| Crystal | System | Theory | Remark | Result |
|---|---|---|---|---|
| perovskite-structured CaHfO3 | sp. gr. Pnma, zero external stress | r2SCAN+rVV10 | not checked against measurements | mean bond distance around Ca 2.443 Å; effective coordination number (ECoN) of Ca 6.4; mean bond distance around Hf 2.079 Å; effective coordination number (ECoN) of Hf 6 |
| Ruddlesden-Popper phase Ca2ZrO4 | Pbca phase, (001) film at a biaxial misfit strain of 0% | r2SCAN+rVV10 | not checked against measurements | mean bond distance around Ca 2.350 Å; smallest nearest-neighbor distance around Ca 2.242 Å; effective coordination number (ECoN) of Ca 5.1; maximum calcium offset with respect to its site in the ideal structure 0.34 Å; mean bond distance around Zr 2.103 Å; smallest nearest-neighbor distance around Zr 2.086 Å |
| Hf-substituted perovskite CaTiO3 (2 Hf on Ti sites per 8 formula units) | one quasirandom arrangement, vanishing stress tensor, sp. gr. P21 | r2SCAN+rVV10 | not checked against measurements | mean bond distance around Ca 2.455 Å; smallest nearest-neighbor distance around Ca 2.291 Å; effective coordination number (ECoN) of Ca 7.3; maximum calcium offset with respect to its site in the ideal structure 0.31 Å; mean bond distance around Hf 2.055 Å; smallest nearest-neighbor distance around Hf 2.033 Å |
| perovskite CaTiO3 with 3 Hf for Ti in 8 formula units | one quasi-random cell, stress-free, space group P1 | r2SCAN+rVV10 | not checked against measurements | mean bond distance around Ca 2.453 Å; smallest nearest-neighbor distance around Ca 2.299 Å; effective coordination number (ECoN) of Ca 7.1; maximum calcium offset with respect to its site in the ideal structure 0.34 Å; mean bond distance around Hf 2.060 Å; smallest nearest-neighbor distance around Hf 2.038 Å |
| perovskite-structured CaZrO3 | P21/c film in (111) orientation, strained 0% along both in-plane directions | r2SCAN+rVV10 | not checked against measurements | mean bond distance around Ca 2.448 Å; smallest nearest-neighbor distance around Ca 2.336 Å; effective coordination number (ECoN) of Ca 6.3; maximum calcium offset with respect to its site in the ideal structure 0.28 Å; mean bond distance around Zr 2.100 Å; smallest nearest-neighbor distance around Zr 2.096 Å |